Calculations on MgHSI (#186) with r2SCAN+rVV10 yield an atomic volume of 22.7 Å³/atom.

Calculations on FeAsSe (#31) with r2SCAN yield an atomic volume of 16.2 Å³/atom.